Task: estimate the r²SCAN result for neutral titanium on the magnesium site (site 1 of 2) in Mg₄Ta₃TiN₈ [R3̄m, rhombohedral] (32-atom cell, μi = μi(pure element)).
Answer: formation energy E_f -0.99 eV

Q: What does GGA-PBEsol give for a neutral vacant indium site (site 3 of 3) in ordered In₀.₅Al₀.₅P [Cm, monoclinic] (36-atom cell, μi = μi(pure element))?
A: The formation energy E_f is 2.91 eV.

Q: What does HSE give for a neutral Sc vacancy in MgSc2InN [P4/mmm] (30-atom cell, from the pure elements) (remark: doubtful: it includes the strain energy of another functional's geometry)?
A: The formation energy E_f is 3.45 eV.

Q: What does HSE give for a neutral vacant lanthanum site in La₂Ag₄InGa₃ [P4̄m2, tetragonal] (30-atom cell, μi = μi(pure element)) (remark: doubtful: it includes the strain energy of another functional's geometry)?
A: The formation energy E_f is 3.92 eV.

Q: What does r2SCAN+SOC give for a neutral vacant aluminum site in MgPt₉Al₂ [P4/mmm, tetragonal] (48-atom cell, μi = μi(pure element)) (remark: doubtful: it includes the strain energy of another functional's geometry)?
A: The formation energy E_f is 3.57 eV.

Task: estimate the rVV10 result for a neutral tin self-interstitial in PbCdSn₂Se₄ [Pm, monoclinic] (32-atom cell, μi = μi(pure element)).
Answer: formation energy E_f 1.04 eV

Q: What does TM give for neutral platinum on the aluminum site in Ba₂CaPt₇Al₂ [R3̄m, rhombohedral] (48-atom cell, μi = μi(pure element)) (remark: doubtful: it includes the strain energy of another functional's geometry)?
A: The formation energy E_f is 1.89 eV.

Q: What does PET-OMat-S (machine-learned potential) give for a neutral Au-on-Al antisite in AuAg4Al [Cmmm] (36-atom cell, from the pure elements)?
A: The formation energy E_f is 0.34 eV.

Task: estimate the r²SCAN result for a neutral vacant arsenic site (site 1 of 2) in ordered AlAs₀.₈Sb₀.₂ [Imm2, orthorhombic] (30-atom cell, μi = μi(pure element)).
Answer: formation energy E_f 4.38 eV

Q: What does r²SCAN give for a neutral vacant tin site (site 1 of 3) in Ca₂AgZn₃Sn₄ [P4̄m2, tetragonal] (30-atom cell, μi = μi(pure element)) (remark: doubtful: a label or description may not fit the structure that was computed)?
A: The formation energy E_f is 0.43 eV.

Task: estimate the HSE result for a neutral vacant magnesium site in Mg₂RhSi [P6₃/mmc, hexagonal] (32-atom cell, μi = μi(pure element)) (remark: doubtful: it includes the strain energy of another functional's geometry).
Answer: formation energy E_f 1.27 eV

Task: estimate the PET-OMAD-S (machine-learned potential) result for a neutral vacant strontium site (20-fold site) in Sr₃Ag₂Ga₇ [C2/m, monoclinic] (36-atom cell, μi = μi(pure element)).
Answer: formation energy E_f 2.48 eV

Q: What does HSE give for a neutral vacant tellurium site (site 1 of 4) in a sheet of rhenium ditelluride (36-atom host supercell, Te-rich regime)?
A: The formation energy E_f is 3.21 eV.

Q: What does PET-OMat-S (machine-learned potential) give for a neutral vacant carbon site (site 1 of 3) in Sc₈C₅ [C2/m, monoclinic] (26-atom host supercell, Sc-rich regime)?
A: The formation energy E_f is -0.76 eV.

Q: What does revTPSS give for a neutral vacant carbon site (site 2 of 2) in ordered Si₃.₅Ge₁.₅C₂ [R3, rhombohedral] (42-atom cell, μi = μi(pure element)) (remark: doubtful: it includes the strain energy of another functional's geometry)?
A: The formation energy E_f is 1.51 eV.

Q: What does r2SCAN+SOC give for a neutral Ge vacancy in Pd4Ga3Ge [R3] (32-atom cell, from the pure elements) (remark: doubtful: it includes the strain energy of another functional's geometry)?
A: The formation energy E_f is 1.03 eV.

Task: estimate the r²SCAN result for neutral interstitial oxygen in Na₂LiCoH₆ [P3̄m1, trigonal] (60-atom cell, μi = μi(pure element)) (remark: doubtful: the cell isn't fully relaxed).
Answer: formation energy E_f -2.70 eV

Task: estimate the HSE result for a neutral vacant chlorine site (site 2 of 2) in AgCuTl₂Cl₆ [I4/mmm, tetragonal] (30-atom cell, μi = μi(pure element)) (remark: doubtful: it includes the strain energy of another functional's geometry).
Answer: formation energy E_f 0.76 eV

Q: What does MACE-MPA-0 (machine-learned potential) give for a neutral Ni vacancy (next to 8 Ni and 2 P) in HfNi11P [C2/m] (26-atom cell, from the pure elements)?
A: The formation energy E_f is 0.58 eV.

Q: What does GGA-PBEsol give for a neutral vacant oxygen site in Zr₆AlO [R3̄, rhombohedral] (32-atom cell, μi = μi(pure element))?
A: The formation energy E_f is 5.61 eV.

Q: What does rev-vdW-DF2 give for a neutral Sb vacancy (site 2 of 2) in Al6PAs3Sb2 [Pm] (24-atom cell, from the pure elements) (remark: doubtful: it includes the strain energy of another functional's geometry)?
A: The formation energy E_f is 2.83 eV.

Task: estimate the vdW-DF-cx result for a neutral vanadium self-interstitial in Rb₂VCl₅Br [I4mm, tetragonal] (36-atom cell, μi = μi(pure element)) (remark: doubtful: it includes the strain energy of another functional's geometry).
Answer: formation energy E_f -1.04 eV

Q: What does GGA-PBEsol give for a neutral vacant lead site (site 2 of 3) in MgPb₃Se₂Te₂ [R3m, rhombohedral] (32-atom cell, μi = μi(pure element))?
A: The formation energy E_f is 1.94 eV.

Task: estimate the r²SCAN result for neutral cobalt on the iron site (site 3 of 3) in Fe₃Co [I4/mmm, tetragonal] (32-atom host supercell, Fe-rich regime) (remark: doubtful: it includes the strain energy of another functional's geometry).
Answer: formation energy E_f -0.08 eV